Calculated properties

- Sr3ScSn2O9 (P-3m1): r2SCAN meta-GGA atomic volume 13.6 Å3/atom
- LaY$_2$HfN$_4$ (P2/m): r2SCAN meta-GGA mean net atomic charge of La from Bader analysis 1.68 e, mean net atomic charge of Y from Bader analysis 1.88 e, mean net atomic charge of Hf from Bader analysis 2.25 e, mean net atomic charge of N from Bader analysis -1.92 e
- Ta$_3$Mo$_2$ (I4/mmm): r2SCAN meta-GGA unscreened intraband plasma energy 7.05 eV, smallest principal Drude plasma energy ħω_p 6.12 eV, energy of the lowest plasmon mode 14.62 eV, solar absorptance of an opaque sample 36 %, visible transmittance T$_{vis}$ at a film thickness of 10 nm 19 %, width of the hyperbolic frequency range 0.00 eV
- Ti$_2$Nb$_2$VB$_6$ (Cmmm): r2SCAN meta-GGA per-atom electron population of the occupied Ti(3d) states 2.9, band center ε_3d − E$_F$ of occupied Ti states -2.12 eV, per-atom electron population of the occupied Nb(4d) states 4.1, band center ε_4d − E$_F$ of occupied Nb states -2.71 eV, per-atom electron population of the occupied V(3d) states 3.8, band center ε_3d − E$_F$ of occupied V states -2.61 eV
- Y$_3$Mg$_3$Rh$_2$Zn (P$\bar{6}$2m): r2SCAN meta-GGA interband imaginary permittivity ε″ at 3 eV 11, interband imaginary permittivity ε″ at 5 eV 4.2
- Ca$_3$Pd$_3$Cu (Cmcm): r2SCAN meta-GGA reflectance at a wavelength of 450 nm 42 %, reflectance at a wavelength of 550 nm 52 %, reflectance at a wavelength of 633 nm 53 %, reflectance at a wavelength of 650 nm 54 %
- Ca$_2$Pd$_3$Sb$_2$ (C2/m): r2SCAN meta-GGA (remark: metallic, and in good metals electrons carry most of the heat) B/G 3.31, longitudinal wave velocity 3.93 km/s, shear-wave speed c$_s$ 1.82 km/s, Debye sound velocity v$_D$ 2.05 km/s, Debye temp. 219 K, lower limit of lattice thermal conductivity 0.54 W m-1 K-1
- MnSnSb$_2$O$_8$ (Cmmm): r2SCAN+U incompressibility 185 GPa